Computed values

Compound; System; Theory; Remark; Result
surface reaction WOF₄(ads) + AlH₂(ads) → WOF₃(ads) + AlH₂F(ads) on W(110); -; harmonic transition-state theory on optB88-vdW//rev-vdW-DF2; the same calculation in rev-vdW-DF2 missed its lab check on barriers; "log10 of the forward rate constant in s⁻¹ (200 °C, per site at unit coverages) 9.4; log10 of the forward rate constant in s⁻¹ (300 °C, per site at unit coverages) 9.9; log10 of the forward rate constant in s⁻¹ (400 °C, per site at unit coverages) 10.2; log10 of the backward rate constant in s⁻¹ (300 °C, per site at unit coverages) -5.4"
the reaction SiClF* → SiCl* + F* on Si-terminated IrSi(011) (axes b < a < c); -; harmonic transition-state theory on optB88-vdW//rev-vdW-DF2; the same calculation in rev-vdW-DF2 missed its lab check on barriers; "log10 of the forward rate constant in s⁻¹ (200 °C) 8.3; log10 of the forward rate constant in s⁻¹ (300 °C) 9.1; log10 of the forward rate constant in s⁻¹ (400 °C) 9.6; log10 of the backward rate constant in s⁻¹ (300 °C, per site at unit coverages) 9.7"
the reaction N(CH3)3* → CH3N(CH2)CH3* + H* on Al-terminated θ-CuAl2(001); -; harmonic transition-state theory on optB88-vdW//rev-vdW-DF2; the same calculation in rev-vdW-DF2 missed its lab check on barriers; "log10 of the forward rate constant in s⁻¹ (200 °C) -1.7; log10 of the forward rate constant in s⁻¹ (300 °C) 0.8; log10 of the forward rate constant in s⁻¹ (400 °C) 2.6; log10 of the backward rate constant in s⁻¹ (300 °C, per site at unit coverages) 1.0; log10 of the reaction probability per collision from the gas (300 °C) -7.5"
splitting of surface-bound Zn(C₂H₅)(acac) into Zn(C₂H₅)* and acac* at Rh(111); acac: acetylacetonate; harmonic transition-state theory on rev-vdW-DF2; this method missed its lab check on barriers; "log10 of the forward rate constant in s⁻¹ (200 °C) 11.2; log10 of the forward rate constant in s⁻¹ (300 °C) 11.5; log10 of the forward rate constant in s⁻¹ (400 °C) 11.7; log10 of the backward rate constant in s⁻¹ (300 °C, per site at unit coverages) 11.0; log10 of the reaction probability per collision from the gas (300 °C) 0.0"
the reaction cyclo[CH(SiH)CHCHCHCH]* → cyclo[CH(Si)CHCHCHCH]* + H* on Si-terminated TiSi(210) (axes b < c < a); -; harmonic transition-state theory on r2SCAN+rVV10//rev-vdW-DF2; the same calculation in rev-vdW-DF2 missed its lab check on barriers; "log10 of the forward rate constant in s⁻¹ (200 °C) 6.9; log10 of the forward rate constant in s⁻¹ (300 °C) 8.0; log10 of the forward rate constant in s⁻¹ (400 °C) 8.8; log10 of the backward rate constant in s⁻¹ (300 °C, per site at unit coverages) 9.9"
reaction Ir(cyclo[CCH2CH2CHCHCH2CH2CH])(EtCp)* → Ir(EtCp)* + cyclo[CCH2CH2CHCHCH2CH2CH]* on Ir(211); -; harmonic transition-state theory on RPBE//rev-vdW-DF2; "the barrier may be far too high, as the path may not begin at the reactant's lowest pose; only an estimate, as no saddle converged"; "log10 of the forward rate constant in s⁻¹ (200 °C) -1.0; log10 of the forward rate constant in s⁻¹ (300 °C) 1.9; log10 of the forward rate constant in s⁻¹ (400 °C) 3.9; log10 of the backward rate constant in s⁻¹ (300 °C, per site at unit coverages) -5.7"
reaction Ta(N(CH3)2)N* → Ta(N(CH3)2)* + N* on N-terminated ε-TaN(10-11); -; harmonic transition-state theory on r2SCAN+rVV10//rev-vdW-DF2; "the same calculation in rev-vdW-DF2 missed its lab check on barriers; the saddle has no imaginary mode on a rigid slab"; "log10 of the forward rate constant in s⁻¹ (200 °C) -4.0; log10 of the forward rate constant in s⁻¹ (300 °C) -1.1; log10 of the forward rate constant in s⁻¹ (400 °C) 0.9; log10 of the backward rate constant in s⁻¹ (300 °C, per site at unit coverages) 8.2"
the reaction H2O* + F* → HF* + OH* on Mo(110); -; harmonic transition-state theory on optB88-vdW//rev-vdW-DF2; the same calculation in rev-vdW-DF2 missed its lab check on barriers; "log10 of the forward rate constant in s⁻¹ (200 °C, per site at unit coverages) 7.8; log10 of the forward rate constant in s⁻¹ (300 °C, per site at unit coverages) 8.7; log10 of the forward rate constant in s⁻¹ (400 °C, per site at unit coverages) 9.3; log10 of the backward rate constant in s⁻¹ (300 °C, per site at unit coverages) 10.6"
MoO₂Cl₂* → MoOCl₂* + O* on the Mo/N-terminated β-Mo₂N(001) surface; -; harmonic transition-state theory on rev-vdW-DF2; "this method missed its lab check on barriers; it probably has a faster way to split"; "log10 of the forward rate constant in s⁻¹ (200 °C) -4.2; log10 of the forward rate constant in s⁻¹ (300 °C) -1.1; log10 of the forward rate constant in s⁻¹ (400 °C) 1.1; log10 of the backward rate constant in s⁻¹ (300 °C, per site at unit coverages) 7.7; log10 of the reaction probability per collision from the gas (300 °C) 0.0"
reaction AlH(Cp)* → Al(Cp)* + H* on Al/Sc-terminated Al3Sc(111); -; harmonic transition-state theory on RPBE//rev-vdW-DF2; -; "log10 of the forward rate constant in s⁻¹ (200 °C) 11.5; log10 of the forward rate constant in s⁻¹ (300 °C) 11.8; log10 of the forward rate constant in s⁻¹ (400 °C) 12.1; log10 of the backward rate constant in s⁻¹ (300 °C, per site at unit coverages) 9.4"
the reaction CH3NCH* → CH3N* + CH* on Al/Co-terminated CoAl(110); -; harmonic transition-state theory on r2SCAN+rVV10//rev-vdW-DF2; "the same calculation in rev-vdW-DF2 missed its lab check on barriers; the slab's lower magnetic state isn't used"; "log10 of the forward rate constant in s⁻¹ (200 °C) 2.0; log10 of the forward rate constant in s⁻¹ (300 °C) 4.0; log10 of the forward rate constant in s⁻¹ (400 °C) 5.4; log10 of the backward rate constant in s⁻¹ (300 °C, per site at unit coverages) 1.4"
SiH₃SiH₂SiH₂* → SiH₃SiH₂* + SiH₂* on Si-terminated C54-TiSi₂(111); -; harmonic transition-state theory on RPBE//rev-vdW-DF2; -; "log10 of the forward rate constant in s⁻¹ (200 °C) 8.1; log10 of the forward rate constant in s⁻¹ (300 °C) 9.0; log10 of the forward rate constant in s⁻¹ (400 °C) 9.7; log10 of the backward rate constant in s⁻¹ (300 °C, per site at unit coverages) 5.8"
the reaction SiF4* → SiF3* + F* on Mo/Si-terminated tetragonal MoSi2(110); -; harmonic transition-state theory on rev-vdW-DF2; "this method missed its lab check on barriers; DFT didn't follow the whole path"; "log10 of the forward rate constant in s⁻¹ (200 °C) 7.5; log10 of the forward rate constant in s⁻¹ (300 °C) 8.3; log10 of the forward rate constant in s⁻¹ (400 °C) 8.9; log10 of the backward rate constant in s⁻¹ (300 °C, per site at unit coverages) 3.8; log10 of the reaction probability per collision from the gas (300 °C) -4.5"
CH₂CH* → CH₂* + CH* on Ni(111); -; harmonic transition-state theory on r2SCAN+rVV10//rev-vdW-DF2; the same calculation in rev-vdW-DF2 missed its lab check on barriers; "log10 of the forward rate constant in s⁻¹ (200 °C) 4.3; log10 of the forward rate constant in s⁻¹ (300 °C) 5.8; log10 of the forward rate constant in s⁻¹ (400 °C) 6.9; log10 of the backward rate constant in s⁻¹ (300 °C, per site at unit coverages) 6.5"
AlH₂I* dissociation to AlH₂* + I* on the NiAl(110) surface exposing both Al and Ni; -; harmonic transition-state theory on optB88-vdW//rev-vdW-DF2; the same calculation in rev-vdW-DF2 missed its lab check on barriers; "log10 of the forward rate constant in s⁻¹ (200 °C) 12.0; log10 of the forward rate constant in s⁻¹ (300 °C) 12.1; log10 of the forward rate constant in s⁻¹ (400 °C) 12.2; log10 of the backward rate constant in s⁻¹ (300 °C, per site at unit coverages) 11.2; log10 of the reaction probability per collision from the gas (300 °C) 0.0"
CHNH* → CH* + NH* on Si/Ti-terminated Ti₅Si₃(0001); -; harmonic transition-state theory on optB88-vdW//rev-vdW-DF2; "the same calculation in rev-vdW-DF2 missed its lab check on barriers; the program warned about an electronic state; its magnetic state may differ from rev-vdW-DF2's"; "log10 of the forward rate constant in s⁻¹ (200 °C) 3.9; log10 of the forward rate constant in s⁻¹ (300 °C) 5.6; log10 of the forward rate constant in s⁻¹ (400 °C) 6.8; log10 of the backward rate constant in s⁻¹ (300 °C, per site at unit coverages) -6.5"
CH₃CO* → CH₃* + CO* on Ru(101̄5); -; harmonic transition-state theory on RPBE//rev-vdW-DF2; -; "log10 of the forward rate constant in s⁻¹ (200 °C) 8.3; log10 of the forward rate constant in s⁻¹ (300 °C) 9.3; log10 of the forward rate constant in s⁻¹ (400 °C) 10.1; log10 of the backward rate constant in s⁻¹ (300 °C, per site at unit coverages) 3.1"
bond scission of adsorbed CH₃C(O)NCH that gives CH₃C(O)NC* and H* on copper (111); -; harmonic transition-state theory on optB88-vdW//rev-vdW-DF2; the same calculation in rev-vdW-DF2 missed its lab check on barriers; "log10 of the forward rate constant in s⁻¹ (200 °C) 6.5; log10 of the forward rate constant in s⁻¹ (300 °C) 7.9; log10 of the forward rate constant in s⁻¹ (400 °C) 8.9; log10 of the backward rate constant in s⁻¹ (300 °C, per site at unit coverages) 6.8"
*CH₃CH(CH)NC(CH₃)NCH(CH)CH₃ + *O → *CH₃CH(C)NC(CH₃)NCH(CH)CH₃ + *OH on Co(0001); -; harmonic transition-state theory on rev-vdW-DF2; this method missed its lab check on barriers; "log10 of the forward rate constant in s⁻¹ (200 °C, per site at unit coverages) -0.3; log10 of the forward rate constant in s⁻¹ (300 °C, per site at unit coverages) 2.1; log10 of the forward rate constant in s⁻¹ (400 °C, per site at unit coverages) 3.8; log10 of the backward rate constant in s⁻¹ (300 °C, per site at unit coverages) 4.0"
reaction Ni(iPr-dad)2* → Ni(iPr-dad)* + iPr-dad* on Si-terminated NiSi2(111); iPr-dad: 1,4-diisopropyl-1,4-diazabutadiene; harmonic transition-state theory on rev-vdW-DF2; "this method missed its lab check on barriers; the path may rise further; only an estimate, as no saddle converged"; "log10 of the forward rate constant in s⁻¹ (200 °C) 5.2; log10 of the forward rate constant in s⁻¹ (300 °C) 6.5; log10 of the forward rate constant in s⁻¹ (400 °C) 7.4; log10 of the backward rate constant in s⁻¹ (300 °C, per site at unit coverages) -20.5; log10 of the reaction probability per collision from the gas (300 °C) -1.6"
reaction HMe-amd* → Me-amd* + H* on Ru/Si-terminated CsCl-type RuSi(110); HMe-amd: N,N'-dimethylacetamidine, Me-amd: N,N'-dimethylacetamidinate; harmonic transition-state theory on rev-vdW-DF2; this method missed its lab check on barriers; "log10 of the forward rate constant in s⁻¹ (200 °C) 7.4; log10 of the forward rate constant in s⁻¹ (300 °C) 8.2; log10 of the forward rate constant in s⁻¹ (400 °C) 8.8; log10 of the backward rate constant in s⁻¹ (300 °C, per site at unit coverages) 4.8; log10 of the reaction probability per collision from the gas (300 °C) 0.0"
Hf(NH)Br₂* dissociation to Hf(NH)Br* + Br* on the HfN(100) surface exposing both Hf and N; -; harmonic transition-state theory on optB88-vdW//rev-vdW-DF2; "the same calculation in rev-vdW-DF2 missed its lab check on barriers; the program warned about an electronic state"; "log10 of the forward rate constant in s⁻¹ (200 °C) 8.7; log10 of the forward rate constant in s⁻¹ (300 °C) 9.3; log10 of the forward rate constant in s⁻¹ (400 °C) 9.8; log10 of the backward rate constant in s⁻¹ (300 °C, per site at unit coverages) 8.3"
dissociation of adsorbed CH₂NCH into adsorbed CH₂NC and an adsorbed H atom on Ni-terminated δ-Ni₂Si(100) (axes b < a < c); -; harmonic transition-state theory on r2SCAN+rVV10//rev-vdW-DF2; the same calculation in rev-vdW-DF2 missed its lab check on barriers; "log10 of the forward rate constant in s⁻¹ (200 °C) 4.3; log10 of the forward rate constant in s⁻¹ (300 °C) 5.7; log10 of the forward rate constant in s⁻¹ (400 °C) 6.7; log10 of the backward rate constant in s⁻¹ (300 °C, per site at unit coverages) 4.9"
reaction of adsorbed AlH(CH₃)₂Cl with adsorbed Ti(CH₃)Cl₂ to give adsorbed Al(CH₃)₂Cl and adsorbed TiH(CH₃)Cl₂ on Al-terminated γ-TiAl(110); -; harmonic transition-state theory on RPBE//rev-vdW-DF2; "a bond is so stretched that an adsorbate may be little more than its pieces; may include the slab's own magnetism; the saddle is only one stage's, and another may be higher; the barrier may be far too high, as the path may not begin at the reactant's lowest pose; the path may not begin at the reactant's pose; DFT didn't follow the whole path"; "log10 of the forward rate constant in s⁻¹ (200 °C, per site at unit coverages) 5.3; log10 of the forward rate constant in s⁻¹ (300 °C, per site at unit coverages) 6.4; log10 of the forward rate constant in s⁻¹ (400 °C, per site at unit coverages) 7.3"